compound & symmetry & case & experimental value & theory & remark & longitudinal speed of sound in a polycrystal [km/s] & transverse speed of sound in a polycrystal [km/s] & elastic Debye temperature [K] \\
\hline
MgLaYAl & P-43m & - & - & vdW-DF2 & - & 4.310 & 2.455 & 266.1 \\
Cu3V4InO12 & #204 & - & - & PET-OMat-S (machine-learned potential) & - & 7.047 & 3.280 & 507.4 \\
Pd6MnTa & #123 & - & - & rVV10 & - & 4.914 & 2.623 & 348.8 \\
Cs2PbZn2S4 & C2/m & - & - & GGA-PBEsol & - & 3.316 & 1.905 & 210.6 \\
WAlF6 & Fm-3m & - & - & MACE-MPA-0 (machine-learned potential) & - & 6.037 & 3.138 & 421.1 \\
HgRbBr3 & #221 & - & - & PET-OMAD-S (machine-learned potential) & - & 2.748 & 1.317 & 136.8 \\
Ga4Ir3Fe & #229 & - & - & PET-OMat-S (machine-learned potential) & - & 4.806 & 2.454 & 341.5 \\
BiAg2ScS4 & #10 & - & - & GGA-PBEsol & - & 4.082 & 1.746 & 216.6 \\
InPt5Co4 & #123 & - & - & GGA-PBEsol & - & 4.666 & 2.373 & 330.2 \\
β-FeB & Pnma & - & - & GGA-PBEsol & - & 8.447 & 4.512 & 759.5 \\
Ni4PtPd2Fe & #47 & - & - & r2SCAN meta-GGA & - & 5.249 & 2.702 & 387.5 \\
CoCr3 & #223 & - & - & MEAM (force field) & - & 7.231 & 4.432 & 632.2 \\
TaZrK2O6 & #225 & - & - & SevenNet-l3i5 (machine-learned potential) & - & 6.965 & 3.725 & 512.6 \\
Al8P7As & #42 & - & - & r2SCAN meta-GGA & - & 7.881 & 4.496 & 541.2 \\
Ni2Pt2Co3Mn & #115 & - & - & r2SCAN meta-GGA & - & 5.101 & 2.648 & 381.6 \\
InFeSc3 & #221 & - & - & PET-OMat-S (machine-learned potential) & - & 4.587 & 2.269 & 268.9 \\
SnRu8Hf4Ge3 & #221 & - & - & PET-OMat-S (machine-learned potential) & - & 5.257 & 2.876 & 381.8 \\
FeSi2 & Fm-3m & - & FeSi2 (β, Cmce): Debye temperature 640 K & GGA-PBEsol & - & 6.934 & 2.653 & 384.1 \\
Co4P6N12S & #217 & - & - & PET-OMat-S (machine-learned potential) & not the ground state & 7.746 & 4.324 & 625.4 \\
CoAl7MoRu2 & #8 & - & - & r2SCAN meta-GGA & - & 6.827 & 3.814 & 524.2 \\
pyrite-type PdSe2 & - & - & - & r2SCAN meta-GGA & - & 3.949 & 1.478 & 183.3 \\
rock-salt LaN & - & - & Debye temperature 300 K (calorimetric) & DFT-LDA & - & 5.678 & 3.146 & 400.0 \\
Zn3PbTe4 & Pm-3m & - & - & MACE-MPA-0 (machine-learned potential) & - & 3.181 & 1.690 & 186.4 \\
PtNiTa6 & #200 & - & - & PET-OMat-S (machine-learned potential) & - & 4.355 & 2.233 & 289.7 \\
γ-CuI & F-43m & - & longitudinal speed of sound 2.797 km/s (zincblende, single crystal, 300 K, Hill average of single-crystal constants, ultrasonic pulse), Debye temperature 181 K (zincblende) & PET-MAD-S 1.6 (machine-learned potential) & - & 3.397 & 1.648 & 183.4 \\
inverse Heusler CoMn2Si & - & - & - & MACE-MPA-0 (machine-learned potential) & - & 6.490 & 3.817 & 569.1 \\
RuY & #221 & - & - & PET-OMAD-S (machine-learned potential) & - & 4.397 & 2.128 & 267.5 \\
PtW3 & #223 & cell parameters taken from V3Pt & - & PET-OMat-S (machine-learned potential) & - & 5.660 & 2.481 & 346.7 \\
WCs2I6 & #225 & - & - & PET-OMat-S (machine-learned potential) & - & 1.258 & 0.590 & 55.12 \\
CuCo4Ti & #216 & - & - & SevenNet-l3i5 (machine-learned potential) & - & 5.618 & 3.016 & 437.9 \\
W5MgSe8 & #216 & - & - & PET-OMat-S (machine-learned potential) & - & 4.007 & 1.575 & 190.2 \\
Pt2Ta & #227 & - & - & r2SCAN meta-GGA & doubtful & 4.805 & 2.556 & 334.5 \\